Task: estimate the HSE06 result for monoclinic AgAlSn (space group P21/m, #11).
Answer: computed band gap 0.00 eV

Task: estimate the HSE06 result for tetragonal Sr3In2O5Br2 (space group I4/mmm, #139).
Answer: computed band gap 3.22 eV

Task: estimate the HSE06 result for Ag5Br2F3 (space group C2/m).
Answer: computed band gap 1.46 eV

Q: What does HSE06 give for Li5AgS3 (space group C2/c)?
A: The computed band gap is 3.38 eV.

Q: What does HSE06 give for LaAuSn (space group F-43m)?
A: The computed band gap is 0.32 eV.

Q: What does HSE06 give for monoclinic Ca2Ir2ZnGe3 (space group Cm, #8)?
A: The computed band gap is 0.00 eV.

Task: estimate the HSE06 result for monoclinic LaAg2O4 (space group C2/c, #15).
Answer: computed band gap 1.62 eV

Task: estimate the r2SCAN result for monoclinic KCuMnS3 (space group P21/m, #11).
Answer: computed band gap 0.00 eV

Task: estimate the HSE06 result for monoclinic Sr2Ca3Ge4 (space group P21/c, #14).
Answer: computed band gap 0.00 eV

Q: What does HSE06 give for orthorhombic Bi2NiSbO8 (space group Cmmm, #65)?
A: The computed band gap is 0.00 eV.

Task: estimate the HSE06 result for Y4GeBi2Se (space group P2/m).
Answer: computed band gap 0.00 eV

Task: estimate the HSE06 result for triclinic RbPH2Cl8 (space group P-1, #2).
Answer: computed band gap 3.35 eV

Q: What does HSE06 give for monoclinic TlGa2PaCl8 (space group P2/m, #10)?
A: The computed band gap is 2.15 eV.

Q: What does r2SCAN+rVV10 give for BaSr2S3 (space group Immm)?
A: The computed band gap is 2.68 eV.

Task: estimate the r2SCAN result for orthorhombic La4NiCu3 (space group Pmm2, #25).
Answer: computed band gap 0.00 eV

Task: estimate the HSE06 result for tetragonal SrPtSn2Si (space group I4mm, #107).
Answer: computed band gap 0.00 eV